r2SCAN run on Ce₃Na₄PuS₈ (R3̄m) finished: mean net atomic charge of Na from Bader analysis = 0.87 e, mean net atomic charge of Ce from Bader analysis = 1.87 e, mean net atomic charge of Pu from Bader analysis = 1.84 e, mean net atomic charge of S from Bader analysis = -1.37 e
r2SCAN run on CaNiN (calcium nickel nitride) (P4₂/mmc) finished: mean net atomic charge of Ca from Bader analysis = 1.44 e, mean net atomic charge of Ni from Bader analysis = 0.10 e, mean net atomic charge of N from Bader analysis = -1.54 e
r2SCAN+U run on MnPdF6 (R-3) finished: mean net atomic charge of Mn from Bader analysis = 2.26 e, mean net atomic charge of Pd from Bader analysis = 1.45 e, mean net atomic charge of F from Bader analysis = -0.62 e
r2SCAN+rVV10 run on Rb4UNp3S8 (R-3m) finished: mean net atomic charge of Rb from Bader analysis = 0.79 e, mean net atomic charge of U from Bader analysis = 1.96 e, mean net atomic charge of Np from Bader analysis = 1.86 e, mean net atomic charge of S from Bader analysis = -1.34 e
r2SCAN+rVV10 run on LiTl3Np2S6 (C2/m) finished: mean net atomic charge of Li from Bader analysis = 0.91 e, mean net atomic charge of Tl from Bader analysis = 0.60 e, mean net atomic charge of Np from Bader analysis = 2.02 e, mean net atomic charge of S from Bader analysis = -1.13 e
r2SCAN run on La6Mg23C (Fm-3m) finished: mean net atomic charge of Mg from Bader analysis = -0.20 e
r2SCAN run on KF5 (P-1) finished: mean net atomic charge of K from Bader analysis = 0.93 e, mean net atomic charge of F from Bader analysis = -0.19 e
r2SCAN run on BiCa₂O₆Zr (R3) finished: mean net atomic charge of Ca from Bader analysis = 1.60 e, mean net atomic charge of Bi from Bader analysis = 2.16 e, mean net atomic charge of Zr from Bader analysis = 2.63 e, mean net atomic charge of O from Bader analysis = -1.33 e
r2SCAN run on Ge₂Rh₄V (R3̄m) finished: mean net atomic charge of V from Bader analysis = 1.25 e, mean net atomic charge of Rh from Bader analysis = -0.50 e, mean net atomic charge of Ge from Bader analysis = 0.37 e
r2SCAN run on Al₁₈Mg₃W₂ (Fd3̄m) finished: mean net atomic charge of Al from Bader analysis = 0.44 e
r2SCAN+rVV10 run on C₁₈H₁₆FeNO₃Re (P1̄) finished: mean net atomic charge of H from Bader analysis = 0.06 e, mean net atomic charge of C from Bader analysis = -0.03 e
r2SCAN+rVV10 run on C₁₄H₁₉NO₅ (P1̄) finished: mean net atomic charge of H from Bader analysis = 0.06 e
r2SCAN+rVV10 run on CeGeI₂La (P3m1) finished: mean net atomic charge of La from Bader analysis = 1.64 e, mean net atomic charge of Ce from Bader analysis = 1.61 e, mean net atomic charge of Ge from Bader analysis = -1.89 e, mean net atomic charge of I from Bader analysis = -0.68 e
r2SCAN+rVV10 run on C₁₃H₂₂SSi₂ (P1̄) finished: mean net atomic charge of H from Bader analysis = 0.02 e
r2SCAN run on NbO₂ (niobium dioxide) (P2₁/c) finished: mean net atomic charge of Nb from Bader analysis = 2.47 e
r2SCAN run on CrNi₅ (Amm2) finished: mean net atomic charge of Cr from Bader analysis = 0.70 e, mean net atomic charge of Ni from Bader analysis = -0.14 e
r2SCAN+rVV10 run on ClNPu (R3̄m) finished: mean net atomic charge of Pu from Bader analysis = 2.12 e, mean net atomic charge of N from Bader analysis = -1.46 e, mean net atomic charge of Cl from Bader analysis = -0.67 e
r2SCAN run on alpha-zirconium (P6₃/mmc) finished: mean net atomic charge of Zr from Bader analysis = 0.01 e
r2SCAN run on MgTiZr (Cmcm) finished: mean net atomic charge of Ti from Bader analysis = -0.11 e
r2SCAN run on Ga₅NiRh₆ (Immm) finished: mean net atomic charge of Ni from Bader analysis = 0.29 e, mean net atomic charge of Rh from Bader analysis = -0.61 e, mean net atomic charge of Ga from Bader analysis = 0.68 e
r2SCAN run on CoSiV (Pnma) finished: mean net atomic charge of V from Bader analysis = 1.11 e, mean net atomic charge of Co from Bader analysis = -0.80 e, mean net atomic charge of Si from Bader analysis = -0.31 e
r2SCAN+rVV10 run on C26H42Si2 (P-1) finished: mean net atomic charge of C from Bader analysis = -0.20 e
r2SCAN+rVV10 run on CaF (calcium monofluoride) (P4/nmm) finished: mean net atomic charge of Ca from Bader analysis = 0.89 e
r2SCAN run on Ag₄CeMg₂ (I4/mmm) finished: mean net atomic charge of Ce from Bader analysis = 1.50 e, mean net atomic charge of Mg from Bader analysis = 1.48 e, mean net atomic charge of Ag from Bader analysis = -1.12 e
r2SCAN run on CoPt₅ (Cmmm) finished: mean net atomic charge of Co from Bader analysis = 0.80 e, mean net atomic charge of Pt from Bader analysis = -0.16 e
r2SCAN run on CrNi3Rh2 (C2/m) finished: mean net atomic charge of Cr from Bader analysis = 0.83 e, mean net atomic charge of Ni from Bader analysis = -0.02 e, mean net atomic charge of Rh from Bader analysis = -0.39 e
r2SCAN+rVV10 run on C₂₀H₅F₅ (P1̄) finished: mean net atomic charge of H from Bader analysis = 0.05 e
r2SCAN run on ZrMn2Al10 (Cmcm) finished: mean net atomic charge of Mn from Bader analysis = -3.28 e, mean net atomic charge of Al from Bader analysis = 0.52 e
r2SCAN+rVV10 run on C₁₀H₁₂CoNO₇P (P1̄) finished: mean net atomic charge of N from Bader analysis = -1.31 e, mean net atomic charge of H from Bader analysis = 0.22 e, mean net atomic charge of Co from Bader analysis = 1.48 e, mean net atomic charge of C from Bader analysis = 0.31 e, mean net atomic charge of P from Bader analysis = 3.67 e, mean net atomic charge of O from Bader analysis = -1.36 e
r2SCAN run on Fe2PdO (Cm) finished: mean net atomic charge of Fe from Bader analysis = 0.90 e, mean net atomic charge of Pd from Bader analysis = -0.57 e, mean net atomic charge of O from Bader analysis = -1.24 e
r2SCAN run on La3BCCl3 (P-1) finished: mean net atomic charge of La from Bader analysis = 1.56 e, mean net atomic charge of B from Bader analysis = 0.02 e, mean net atomic charge of C from Bader analysis = -2.25 e, mean net atomic charge of Cl from Bader analysis = -0.81 e
r2SCAN+rVV10 run on C₄H₈Cl₂CoO₂ (C2/c) finished: mean net atomic charge of Co from Bader analysis = 1.30 e, mean net atomic charge of H from Bader analysis = 0.07 e, mean net atomic charge of C from Bader analysis = 0.44 e, mean net atomic charge of O from Bader analysis = -1.12 e, mean net atomic charge of Cl from Bader analysis = -0.68 e